## bare W(110) slab, reaction [C6H5N]H* + Ru(EtCp)2 → [C6H5N]Ru(EtCp)* + EtCpH (Ru(EtCp)2 = bis(ethylcyclopentadienyl)ruthenium) at a full inhibitor layer of aniline (bound by aniline → C6H6N* + ½ H2; 2.7 per nm²), supercell area of 1.48 nm²
r²SCAN+rVV10 results
remark: not checked against measurements
ΔE‡ relative to the separated reactants: 2.53 eV
activation barrier from the adsorbed state: 3.56 eV
ΔE, separated reactants → adsorbed products: 2.50 eV

## bare TaN(100), cubic phase, distorted, reaction Si(nPr)(OMe)3 → C6H15O3Si* + H* (by C-H scission, on the surface's metal atoms; Si(nPr)(OMe)3 = trimethoxy(propyl)silane), supercell area of 1.54 nm²
RPBE//r²SCAN+rVV10 results
remark: r2SCAN+rVV10 missed its lab check on barriers; a structure isn't fully relaxed; its electronic state is in doubt; the ideal slab's distortion is peculiar to this cell
activation barrier from the adsorbed state: 1.72 eV
ΔE‡ relative to the separated reactants: 1.19 eV

## H/O/TiN(111) with a full O layer on the next-layer N sites and an H:O ratio of 1:3, H sitting on O, reaction O-H* + Hf(NMe2)4 → O-Hf(NMe2)3* + HNMe2 (Hf(NMe2)4 = tetrakis(dimethylamido)hafnium) at a full inhibitor layer of 3-hexyne (bound by hexyne + H* → C6H11*; 3.1 per nm²), less one molecule per cell,, surface cell area 1.62 nm², p = 10 Pa
transition-state theory on r²SCAN+rVV10 results
remark: not checked against measurements; from a constrained structure, not a true saddle; with estimated vibrations
Arrhenius activation energy referenced to the adsorbed state at 250 °C: 1.20 eV
log10 of the attempt frequency for reaction from the adsorbed state in s⁻¹ at 250 °C: 9.9
log10 of the rate constant from the adsorbed state in s⁻¹ at 250 °C: -1.7
log10 of the fraction of impinging molecules that react at 250 °C: -16.0

## a-HfO₂ (6.7 OH/nm²), reaction [C4H7O2]* + HfCl4 → Cl* + [C4H7O2]HfCl3* at a full inhibitor layer of butanoic acid (bound by nPrCOOH + OH* → C4H7O2* + H2O; 5.0 per nm²), supercell area of 1.19 nm²
ωB97M-V//r²SCAN+rVV10 results
remark: not checked against measurements; a higher saddle may lie on the way; an unconfirmed saddle; one patch of a glass that a learned potential made
ΔE‡ relative to the separated reactants: 0.01 eV
activation barrier from the adsorbed state: 0.54 eV

## β-Si3N4(0001) with 6.0 OH and 6.0 NH per nm², carrying the product of O-H* + Mo(PhEt)2 → O-Mo(PhEt)(PhEt·H)*, reaction Mo(PhEt)(PhEt·H)* + H2 → MoH(PhEt)* + PhEt·H2, supercell area of 1.50 nm²
ωB97M-V//r²SCAN+rVV10 results
remark: not checked against measurements; the reference surface relaxed to a lower form; the slab has a lower form; the surface rearranged as it relaxed
ΔE, separated reactants → adsorbed products: 0.82 eV
ΔE, separated reactants → separated products: 0.92 eV
energy required to desorb the gaseous product: 0.10 eV

## amorphous WO₃ with an OH density of 4.1 nm⁻², as a model of native W oxide, reaction Mo(MeCp)(CO)2(NO) → Mo(CO)2(NO)* + MeCp* (Mo(MeCp)(CO)2(NO) = dicarbonyl(methylcyclopentadienyl)(nitrosyl)molybdenum), supercell area of 1.46 nm²
r²SCAN+rVV10 results
remark: not checked against measurements; one patch of a glass that a learned potential made
ΔE, separated reactants → adsorbed products: 0.21 eV

## (0001) surface of wurtzite CoO bearing 5.7 bridging OH groups per square nanometre, representing cobalt native oxide, reaction O-H* + HfCl4 → O-HfCl3* + HCl at a full inhibitor layer of (dimethylamino)trimethylsilane (bound by SiMe3(NMe2) + H* → SiC3H9* + C2H7N; 2.8 per nm²), surface cell area 1.40 nm², p = 10 Pa
transition-state theory on HSE06-D3(BJ)//r²SCAN+rVV10 results
remark: not checked against measurements; from a constrained structure, not a true saddle; the inhibitors move aside, over an unknown barrier; the top may be a constrained point on the way into the layer; with estimated vibrations
log10 of the rate constant from the adsorbed state in s⁻¹ at 250 °C: -3.8

## bare NiSi(010) surface, indexed in Pnma with b as the shortest axis, reaction [C4H9S]* + Ru(tmm)(CO)3 → [C4H9S]Ru(tmm)(CO)2* + CO (Ru(tmm)(CO)3 = tricarbonyl(trimethylenemethane)ruthenium) at a full inhibitor layer of butanethiol (bound by BuSH → C4H9S* + H*; 4.4 per nm²), surface cell area 1.13 nm², p = 10 Pa
transition-state theory on rev-vdW-DF2//r²SCAN+rVV10 results
remark: not checked against measurements; a higher saddle may lie on the way; from a constrained structure, not a true saddle; the slab has a lower form; with estimated vibrations
lg(r_net / s⁻¹) per site, competing pathways excluded, T = 150 °C: -31.8
lg(r_net / s⁻¹) per site, competing pathways excluded, T = 250 °C: -26.2
lg(r_net / s⁻¹) per site, competing pathways excluded, T = 350 °C: -22.4

## bare Cu(111), (ethylcyclopentadienyl)(pyrrolyl)ruthenium adsorbed on a full inhibitor layer of aniline (bound by aniline → C6H6N* + ½ H2; 5.4 per nm²), 1.48 nm² cell, gas at 10 Pa
transition-state theory on optB88-vdW//r²SCAN+rVV10 results
remark: not checked against measurements; with estimated vibrations
log10(equilibrium coverage) of the molecularly adsorbed species at 250 °C, as a fraction of sites and with reactions neglected: -8.4

## bare Rh(111) slab, reaction [C5H14NSi]* + Ru(EtCp)2 → EtCp* + [C5H14NSi]Ru(EtCp)* (Ru(EtCp)2 = bis(ethylcyclopentadienyl)ruthenium) at a full inhibitor layer of (dimethylamino)trimethylsilane (bound by SiMe3(NMe2) → SiC5H14N* + ½ H2; 2.0 per nm²), supercell area of 0.99 nm²
optB88-vdW//r²SCAN+rVV10 results
remark: not checked against measurements; crowded by its periodic images; from a constrained structure, not a true saddle; its electronic state is in doubt; r2SCAN+rVV10's magnetism here may be an artefact
activation barrier from the adsorbed state: 6.16 eV

## a-SiO₂ (4.1 OH/nm²), reaction O-[C3H9Si]* + TiI4 → O-TiI3* + [C3H9Si]I at a full inhibitor layer of (dimethylamino)trimethylsilane (bound by SiMe3(NMe2) + H* → SiC3H9* + C2H7N; 2.8 per nm²), less one molecule per cell,, surface cell area 1.45 nm², p = 10 Pa
transition-state theory on optB88-vdW//r²SCAN+rVV10 results
remark: not checked against measurements; one patch of a glass that a learned potential made; the slab has a lower form; with estimated vibrations
log10 of the rate constant from the adsorbed state in s⁻¹ at 400 °C: -2.9

## disordered RuO₂ on Ru(0001) with an OH density of 3.8 nm⁻² (ruthenium native-oxide model), reaction Ru(acac)3 → C15H20O6Ru* + H* (by C-H scission; Ru(acac)3 = tris(acetylacetonato)ruthenium), surface cell area 1.57 nm², p = 10 Pa
transition-state theory on r²SCAN+rVV10 results
remark: this method missed its lab check on sticking probabilities; a by-product's leaving isn't counted; a product has no bond to the surface, and might desorb; one patch of a glass that a learned potential made; the product can fall back, so it assumes a further step that takes 1 s; with estimated vibrations
lg(r_net / s⁻¹) per site, competing pathways excluded, T = 150 °C: -7.2
lg(r_net / s⁻¹) per site, competing pathways excluded, T = 250 °C: -6.4
lg(r_net / s⁻¹) per site, competing pathways excluded, T = 350 °C: -8.0
lg(r_net / s⁻¹) per site, competing pathways excluded, T = 450 °C: -9.3